First-principles data

Crystal & Space group & System & Method & Remark & Result \\
\hline
Hf6Al3CN2 & C2/m & - & HSE & - & density of states within about 0.4 eV of the Fermi level 0.243 states/eV per atom \\
orthorhombic SnAl₂GaLa₂ & No. 38 & - & HSE & - & density of states within about 0.4 eV of the Fermi level 0.353 states/eV per atom \\
TiMnAlGa & I4/mmm & - & PBEsol+SOC & - & density of states within about 0.4 eV of the Fermi level 0.704 states/eV per atom; largest spin moment on one atom 2.323 μB; largest orbital moment on one atom, in size 0.021 μB \\
Lu2AlSn3O6 & C2/m & on the lattice of Lu2ScSn3O6 & GGA-PBEsol & - & density of states within about 0.4 eV of the Fermi level 0.133 states/eV per atom \\
Sc3Zr2TiCo6 & Cmmm & -2.4% biaxial strain in the (001) plane & r²SCAN & doubtful & density of states within about 0.4 eV of the Fermi level 0.410 states/eV per atom; spin polarisation near the Fermi level 50.20 %; largest spin moment on one atom 1.220 μB; energy relative to the unstrained cell 15.01 meV/atom; mean in-plane stress, positive in tension -6.740 GPa \\
gamma''-Ni₃Nb & No. 139 & - & WC & - & density of states within about 0.4 eV of the Fermi level 0.531 states/eV per atom \\
Co6Zn3Si2Ge & Cmmm & - & HSE & - & density of states within about 0.4 eV of the Fermi level 0.358 states/eV per atom; shear modulus (Hill average) 95.77 GPa; Young's modulus (Hill average) 248.3 GPa; highest zone-centre vibration of the computed cell 381.0 cm⁻¹; energy of mixing from Co2ZnSi and Co2ZnGe in the P4/mmm structure 8.345 meV/atom; Poisson's ratio (Hill average) 0.296 \\
orthorhombic Mo₂V₃ & No. 69 & - & r²SCAN & - & density of states within about 0.4 eV of the Fermi level 1.032 states/eV per atom; highest zone-centre vibration of the computed cell 294.9 cm⁻¹ \\
orthorhombic AlNi₄Sc & No. 65 & - & GGA-PBEsol & - & density of states within about 0.4 eV of the Fermi level 0.687 states/eV per atom \\
monoclinic WTa₅ & No. 12 & - & HSE12s & - & density of states within about 0.4 eV of the Fermi level 0.933 states/eV per atom \\
monoclinic GaNb & No. 11 & - & HISS & - & density of states within about 0.4 eV of the Fermi level 0.198 states/eV per atom \\
monoclinic Ag₂P₂O₇ & No. 12 & +2.25% [001]/[010] shear strain & rVV10 & - & density of states within about 0.4 eV of the Fermi level 0.315 states/eV per atom \\
tetragonal Ga₄Sc₃HfSb₄ & No. 107 & cell parameters taken from HfTi₃Ga₄Sb₄ & vdW-DF-cx & - & density of states within about 0.4 eV of the Fermi level 0.539 states/eV per atom \\
monoclinic Cu₅Ni & No. 12 & - & GGA-PBEsol & - & density of states within about 0.4 eV of the Fermi level 0.457 states/eV per atom \\
NaCl-type lanthanum monosulphide & - & - & GGA-PBEsol & - & density of states within about 0.4 eV of the Fermi level 0.527 states/eV per atom; highest zone-centre vibration of the computed cell 267.9 cm⁻¹ \\
tetragonal Al₂Co₃W & No. 123 & - & HSE12s & - & density of states within about 0.4 eV of the Fermi level 0.178 states/eV per atom \\
Zr4S2Te5Se & P1 & - & r²SCAN+D3(BJ) & - & density of states within about 0.4 eV of the Fermi level 0.158 states/eV per atom; energy of mixing from Zr2SSe3 and Zr2STe3 in the Cm structure 0.573 meV/atom \\
monoclinic Ti₆Zr₃C₂N & No. 12 & - & LDA & - & density of states within about 0.4 eV of the Fermi level 0.864 states/eV per atom \\
triclinic Ni₃Pt₃Co₃WMn₂ & No. 2 & - & r²SCAN & - & density of states within about 0.4 eV of the Fermi level 0.582 states/eV per atom; spin polarisation near the Fermi level -15.73 %; highest zone-centre vibration of the computed cell 273.3 cm⁻¹; largest spin moment on one atom 3.861 μB; energy of mixing from MnCoPtNi and WCoPtNi in the Pmmm structure -53.81 meV/atom \\
hexagonal Bi₂PtCa & No. 187 & - & GGA-PBEsol & - & density of states within about 0.4 eV of the Fermi level 0.567 states/eV per atom; highest zone-centre vibration of the computed cell 140.8 cm⁻¹ \\
tetragonal Y₈Si₅C & No. 82 & - & HSE & - & density of states within about 0.4 eV of the Fermi level 0.269 states/eV per atom \\
YCu3AgZn2 & Fmm2 & - & r²SCAN+rVV10 & - & density of states within about 0.4 eV of the Fermi level 0.406 states/eV per atom; energy of mixing from YCu4Zn2 and YAg4Zn2 in the I4/mmm structure 23.04 meV/atom \\
rhombohedral HgCd₃Sb₄As₄ & No. 160 & - & GGA-PBEsol & - & density of states within about 0.4 eV of the Fermi level 0.385 states/eV per atom; highest zone-centre vibration of the computed cell 170.2 cm⁻¹; energy of mixing from HgSbAs and CdSbAs in the R3m structure 2.231 meV/atom \\
MoS3 & Imma & - & GFN1-xTB (tight binding) & - & density of states within about 0.4 eV of the Fermi level 0.563 states/eV per atom \\
rhombohedral tungsten disulphide (WS₂) & No. 166 & - & LDA & - & density of states within about 0.4 eV of the Fermi level 0.408 states/eV per atom \\
orthorhombic Fe₄Mo & No. 69 & - & LDA & - & density of states within about 0.4 eV of the Fermi level 0.948 states/eV per atom; spin polarisation near the Fermi level 9.91 %; largest spin moment on one atom 2.387 μB \\
orthorhombic Pd₄VTa₅ & No. 65 & - & GGA-PBEsol & doubtful: it relaxed to a cell whose proportions differ from the given one's by over 8% & density of states within about 0.4 eV of the Fermi level 0.771 states/eV per atom; shear modulus (Hill average) 65.09 GPa; Young's modulus (Hill average) 177.4 GPa; highest zone-centre vibration of the computed cell 237.4 cm⁻¹; energy of mixing from Ta3Pd2 and V3Pd2 in the I4/mmm structure 3.002 meV/atom; Poisson's ratio (Hill average) 0.363 \\
tetragonal Cd₂Rh & No. 123 & - & r²SCAN+rVV10 & - & density of states within about 0.4 eV of the Fermi level 0.333 states/eV per atom \\
tetragonal AlNbZr & No. 139 & - & WC & - & density of states within about 0.4 eV of the Fermi level 0.846 states/eV per atom \\
tetragonal Ag₃ScLuLa & No. 139 & - & r²SCAN & - & density of states within about 0.4 eV of the Fermi level 0.828 states/eV per atom \\
LuCu2O4 & I41/a & - & GGA-PBEsol & - & density of states within about 0.4 eV of the Fermi level 0.396 states/eV per atom; spin polarisation near the Fermi level 28.73 %; highest zone-centre vibration of the computed cell 639.5 cm⁻¹; largest spin moment on one atom 0.243 μB \\
Ir3WO8 & Immm & - & GGA-PBEsol & - & density of states within about 0.4 eV of the Fermi level 0.398 states/eV per atom; spin polarisation near the Fermi level 8.59 %; largest spin moment on one atom 0.327 μB \\